CoAlCrBSe6 in No. 147 | r2SCAN+rVV10 (remark: the magnetic order is undecided) | maximum magnetic moment on an individual atom: 2.97 μB | J_s: 0.17 T | absolute spin polarisation at the Fermi level: 17 % | energy by which FM order is favored over the best competing order: 0.0 meV per magnetic atom
BaNi in No. 194 | r2SCAN (remark: the magnetic order is undecided) | magnetization M: 0.00 μ_B/atom
WMn2Al2Si4 in I4/mmm | r2SCAN | formation energy from the elements: -0.28 eV atom⁻¹
TiGe5 in No. 11 | r2SCAN | formation energy from the elements: -0.15 eV atom⁻¹
Ti2Cu3Al in No. 194 | r2SCAN | magnetization M: 0.52 μ_B/atom
CuWO3 in P-1 | r2SCAN | formation energy from the elements: -1.81 eV atom⁻¹
SrMnGeO5 in C2/m | r2SCAN+U | volume per atom: 11.6 Å³/atom
AcScHfO5 in No. 43 | r2SCAN | volume per atom: 14.0 Å³/atom
Cs5K19Te12 in No. 189 | HSEsol | calculated minimum direct band gap: 2.58 eV | density: 3.13 g cm⁻³
Ba2OTe in No. 129 | r2SCAN | formation energy from the elements: -2.49 eV atom⁻¹
IrAl3 in No. 194 | r2SCAN | volume per atom: 15.3 Å³/atom
Rb2SiP2 in No. 72, (130)-oriented surface | r2SCAN | E_surf: 0.22 J m-2
Ag2S3O6 in No. 15 | r2SCAN+rVV10 | magnetization M: 0.00 μ_B/atom
Ba4TiIr2O12 in P63mc, (11-22) surface | r2SCAN | E_surf: 0.80 J m-2
La2SbO5 in No. 4 | r2SCAN+rVV10 | magnetization M: 0.00 μ_B/atom
In2CrTe6 in No. 15 | r2SCAN+rVV10 | volume per atom: 32.6 Å³/atom
Pb3S in P4/nmm | r2SCAN+rVV10 | formation energy from the elements: -0.31 eV atom⁻¹
SiB2O5 in No. 152, spin polarisation off | r2SCAN+rVV10 | volume per atom: 10.8 Å³/atom
Mn4Nb8O7 in No. 65 | r2SCAN | volume per atom: 12.8 Å³/atom
FeCo2Pd2Pt in No. 38 | r2SCAN | density: 11.97 g cm⁻³ | decomposition energy (negative if stable): 64 meV atom⁻¹ | E_coh: 4.77 eV atom⁻¹ | DOS at E_F: 0.56 per eV per atom
Rb3SiTe3 in No. 12, (110)-oriented surface | r2SCAN | E_surf: 0.22 J m-2
SrCuF4 in I4/mcm | r2SCAN+U | density: 4.45 g cm⁻³ | decomposition energy (negative if stable): -9 meV atom⁻¹
Nb4Si3 in No. 140 | r2SCAN | volume per atom: 15.8 Å³/atom
Ba4Mn6BiSbAs6 in No. 99 | r2SCAN | density: 6.01 g cm⁻³ | decomposition energy (negative if stable): 30 meV atom⁻¹ | E_coh: 3.69 eV atom⁻¹ | DOS at E_F: 0.15 per eV per atom